Calculated properties

With r2SCAN on HSE06 geometries, we obtain for a nitrogen–boron divacancy in cubic BN (charge +1, spin 1/2, about Cs symmetry, nucleus: B with 4 N at 1.50 to 1.60 Å, 3.04 Å from the atom with the most spin, mean of 2 alike) (remark: in a test radical the isotropic part was over 25% off the all-electron value) a ¹¹B Fermi contact term A_iso of -4.51 MHz and a b(¹¹B) (A∥ = a + 2b) of 0.66 MHz.

Calculations on a missing nitrogen atom adjacent to a boron-for-silicon substitution in sinoite (Si2N2O) (charge -1, spin 1/2, about C1 symmetry, nucleus: B with 1 O at 1.42 Å and 2 N at 1.50 to 1.54 Å, part of the defect and with the most spin) with PBEsol on HSE06 geometries (remark: this charge is never the stable one) yield a ¹¹B Fermi contact term A_iso of 74.9 MHz, a b(¹¹B) (A∥ = a + 2b) of 15.6 MHz, a nuclear quadrupole coupling constant of ¹¹B of 1.61 MHz and an integrated spin magnetization in the atom's Voronoi volume of 0.267 electrons.

With PBEsol on HSE06 geometries, we obtain for a carbon-for-silicon substitution adjacent to a boron-for-silicon substitution in beta-Si3N4 (charge +1, spin 1, about Cs symmetry, nucleus: B with 4 N at 1.55 to 1.61 Å, part of the defect, 1.61 Å from the atom with the most spin) a ¹¹B Fermi contact term A_iso of -11.4 MHz, a b(¹¹B) (A∥ = a + 2b) of 2.32 MHz, a nuclear quadrupole coupling constant of ¹¹B of 0.72 MHz and an integrated spin magnetization in the atom's Voronoi volume of -0.011 electrons.

With r2SCAN on HSE06 geometries, we obtain for zinc on a lattice site adjacent to boron on a lattice site in Si (charge 0, spin 1/2, about Cs symmetry, nucleus: B with 3 Si at 2.04 Å, part of the defect, 4.29 Å from the atom with the most spin) (remark: the ground state is unsure; probably depends on the cell's size; in a test radical the isotropic part was over 25% off the all-electron value) a ¹¹B Fermi contact term A_iso of 1.64 MHz and a b(¹¹B) (A∥ = a + 2b) of -0.75 MHz.

With PBEsol on HSE06 geometries, we obtain for a missing gallium atom adjacent to a boron-for-gallium substitution in GaN (charge -1, spin 1, about C1 symmetry, nucleus: B with 4 N at 1.60 to 1.66 Å, part of the defect, 1.6 Å from the atom with the most spin) a ¹¹B Fermi contact term A_iso of -8.23 MHz, a b(¹¹B) (A∥ = a + 2b) of 1.12 MHz, a nuclear quadrupole coupling constant of ¹¹B of -0.31 MHz and an integrated spin magnetization in the atom's Voronoi volume of -0.005 electrons.

With DD-PBE0 on HSE06 geometries, we obtain for B on Si's site next to interstitial O in 4H-SiC (P63mc) (4H polytype, charge 0, spin 1/2, on the hexagonal site of Si, about C1 symmetry, nucleus: B with 1 O at 1.38 Å and 2 C at 1.59 Å, part of the defect, 2.59 Å from the atom with the most spin) a ¹¹B Fermi contact term A_iso of -1.76 MHz, a b(¹¹B) (A∥ = a + 2b) of 2.25 MHz, a nuclear quadrupole coupling constant of ¹¹B of 4.24 MHz and an integrated spin magnetization in the atom's Voronoi volume of 0.020 electrons.

Calculations on a nitrogen-for-oxygen substitution adjacent to a boron-for-silicon substitution in α-quartz SiO2 (P3221, No. 154) (charge +1, spin 1/2, about C1 symmetry, nucleus: B with 2 O at 1.32 to 1.33 Å and 1 N at 1.54 Å, part of the defect, 1.54 Å from the atom with the most spin) with r2SCAN on HSE06 geometries (remark: in a test radical the isotropic part was over 25% off the all-electron value) yield a ¹¹B Fermi contact term A_iso of -23.4 MHz and a b(¹¹B) (A∥ = a + 2b) of 2.61 MHz.

Calculations on boron in an interstitial position in zinc-blende Si0.5Ge0.5 (an ordered alloy, charge 0, spin 1/2, about Cs symmetry, nucleus: B with 2 Si at 1.95 to 1.96 Å and 1 Ge at 1.98 Å, part of the defect, 1.98 Å from the atom with the most spin) with hybrid DFT (HSE06) (remark: this charge is never the stable one; rough, as it's sensitive to the k-mesh; in a test radical the isotropic part was over 25% off the all-electron value) yield a ¹¹B Fermi contact term A_iso of 0.41 MHz and a b(¹¹B) (A∥ = a + 2b) of 1.60 MHz.